DFT results

InGaZnO₄ in P2/m, zinc antisite on the gallium site (Zn_Ga), ordered cations, spin moment of 2 μB in the +1 charge state and 1 μB in the 0 charge state, with the +1 state in a metastable geometry; r²SCAN (remark: one charge would lose its carrier to a band; depends on the cell's size; from an extrapolated curve; such values missed their lab check); Franck–Condon relaxation energy in charge state +1 after a vertical transition from charge state 0: 0.29 eV; HR factor, q = +1, starting at the q = 0 geometry: 4.8
beta-Si₃N₄, antimony-on-nitrogen substitution (Sb_N), N sublattice position coordinated by 3 Si atoms, mean separation 1.74 Å, total spin magnetization 0 μB (charge state +2), 1 μB (charge state +1), metastable state of the +2 defect; HISS (remark: it has rearranged away from the named sites; one charge is never the lowest (negative U); such values missed their lab check); Franck–Condon relaxation energy in charge state +2 after a vertical transition from charge state +1: 1.37 eV; HR factor, q = +2, starting at the q = +1 geometry: 32; effective vibrational energy ħΩ of the charge +2 state along the +2/+1 configuration coordinate: 38 meV; Franck–Condon relaxation energy in charge state +1 after a vertical transition from charge state +2: 1.27 eV; HR factor, q = +1, starting at the q = +2 geometry: 31; effective vibrational energy ħΩ of the charge +1 state along the +2/+1 configuration coordinate: 36 meV
4H-SiC, silicon vacancy complexed with the silicon vacancy (V_Si–V_Si), Si_h–Si_k site pair, M(q = -2) = 6 μ_B, M(q = -3) = 5 μ_B, metastable state for q = -2 and for q = -3; DD-r²SCAN (remark: the same atoms are lower as another defect; the pair isn't bound at some charges; such values missed their lab check); Franck–Condon relaxation energy in charge state -2 after a vertical transition from charge state -3: 0.34 eV; HR factor, q = -2, starting at the q = -3 geometry: 5.0; effective vibrational energy ħΩ of the charge -2 state along the -2/-3 configuration coordinate: 60 meV; Franck–Condon relaxation energy in charge state -3 after a vertical transition from charge state -2: 0.35 eV; HR factor, q = -3, starting at the q = -2 geometry: 4.7; effective vibrational energy ħΩ of the charge -3 state along the -2/-3 configuration coordinate: 65 meV
monoclinic HfO₂, gold-on-hafnium substitution (Au_Hf), N↑ − N↓ equivalent to 1 μB at q = -2 and 0 μB at q = -3; DD-r²SCAN (remark: it has rearranged away from the named sites; such values missed their lab check); Franck–Condon relaxation energy in charge state -2 after a vertical transition from charge state -3: 2.24 eV; Franck–Condon relaxation energy in charge state -3 after a vertical transition from charge state -2: 1.66 eV
2H-MoS₂, molybdenum vacancy (V_Mo), N↑ − N↓ equivalent to 1 μB at q = -1 and 0 μB at q = -2; HISS (remark: the spin is unsure; an unsure charge correction; such values missed their lab check); Franck–Condon relaxation energy in charge state -1 after a vertical transition from charge state -2: 0.03 eV; HR factor, q = -1, starting at the q = -2 geometry: 0.99; effective vibrational energy ħΩ of the charge -1 state along the -1/-2 configuration coordinate: 27 meV; Franck–Condon relaxation energy in charge state -2 after a vertical transition from charge state -1: 0.02 eV; HR factor, q = -2, starting at the q = -1 geometry: 0.90; effective vibrational energy ħΩ of the charge -2 state along the -1/-2 configuration coordinate: 25 meV
α-quartz SiO₂, magnesium-on-silicon substitution complexed with a tin-on-silicon substitution (Mg_Si–Sn_Si), total magnetization (μB): 1 for q = -1, 0 for q = -2, metastable minimum for q = -2; HSE (remark: such values missed their lab check); Franck–Condon relaxation energy in charge state -1 after a vertical transition from charge state -2: 1.17 eV; HR factor, q = -1, starting at the q = -2 geometry: 40; effective vibrational energy ħΩ of the charge -1 state along the -1/-2 configuration coordinate: 22 meV; Franck–Condon relaxation energy in charge state -2 after a vertical transition from charge state -1: 1.66 eV; HR factor, q = -2, starting at the q = -1 geometry: 63; effective vibrational energy ħΩ of the charge -2 state along the -1/-2 configuration coordinate: 22 meV
Si, tantalum substitutional (Ta_Si), N↑ − N↓ equivalent to 0 μB at q = +1 and 1 μB at q = 0; DD-r²SCAN (remark: such values missed their lab check); Franck–Condon relaxation energy in charge state +1 after a vertical transition from charge state 0: 0.08 eV; Franck–Condon relaxation energy in charge state 0 after a vertical transition from charge state +1: 0.54 eV
Si₂N₂O in Cmc2₁, zinc-on-silicon substitution (Zn_Si), total magnetization (μB): 3 for q = +1, 2 for q = 0, metastable minimum for q = 0; DD-r²SCAN (remark: the spin is unsure; such values missed their lab check); Franck–Condon relaxation energy in charge state +1 after a vertical transition from charge state 0: 0.99 eV; HR factor, q = +1, starting at the q = 0 geometry: 14; effective vibrational energy ħΩ of the charge +1 state along the +1/0 configuration coordinate: 60 meV; Franck–Condon relaxation energy in charge state 0 after a vertical transition from charge state +1: 1.06 eV; HR factor, q = 0, starting at the q = +1 geometry: 14; effective vibrational energy ħΩ of the charge 0 state along the +1/0 configuration coordinate: 67 meV